DFT results

Formula & Symmetry & Theory & Share of polar phonons in the pure crystal's scattering of holes at 900 K [%] & Ratio of the best axis's peak power factor with holes at 900 K by AMSET to the worst axis's at that doping & Peak power factor with holes at 900 K by AMSET along the best axis [μW/(cm K²)] & Conductivity with 10¹⁹ holes per cm³ at 900 K by AMSET [S/cm] & Mobility with 10¹⁹ holes per cm³ at 900 K by AMSET [cm²/(V s)] \\
\hline
Zn3TeSe2 & Cc & AMSET without the carriers' screening of phonons (r2SCAN's bands fitted to HSE06's, with spin-orbit coupling) & 94 & 1.4 & 13.5 & 14 & 9 \\
CaCd2O3 & Immm & AMSET without the carriers' screening of phonons (r2SCAN's bands fitted to HSE06's, with spin-orbit coupling) & 98 & 4.7 & 23.4 & 2 & 1 \\